DFT results

Task: estimate the r2SCAN result for an In$_{\mathrm{Au}}$ center in YNiAu [P2$_1$/c] (1 in 8).
Answer: substitution energy 0.39 eV

Task: estimate the PBEsol result for a Sb$_{\mathrm{Si}}$ center in orthorhombic dibarium silicate (1 in 4).
Answer: substitution energy 6.74 eV

Q: What does r2SCAN give for Cd substituting for Al (5-fold site) in BaZnAl3 [I4mm] (1 in 15)?
A: The substitution energy is 0.20 eV.

Task: estimate the r2SCAN result for Se substituting for V in tetragonal LaVO4 [I41/amd] (1 in 8).
Answer: substitution energy 8.58 eV

Task: estimate the PBEsol result for an Y$_{\mathrm{Bi}}$ center in Bi$_2$O$_2$Te (bismuth oxytelluride) [I4/mmm] (1 in 10).
Answer: substitution energy -5.13 eV

Task: estimate the PET-OMat-S (machine-learned potential) result for a Sb$_{\mathrm{Nb}}$ center in Zr$_3$NbTe$_8$ [R$\bar{3}$m] (1 in 4) (remark: doubtful: it includes the strain energy of another functional's geometry).
Answer: substitution energy 1.45 eV

Task: estimate the r2SCAN result for an O$_{\mathrm{N}}$ center in In$_4$NP$_3$ [Pmm2] (1 in 4).
Answer: substitution energy -2.37 eV

Q: What does HSE06 give for an Ag$_{\mathrm{Mg}}$ center in MgAlB$_4$ [P6/mmm] (1 in 4) (remark: doubtful: it includes the strain energy of another functional's geometry)?
A: The substitution energy is 2.13 eV.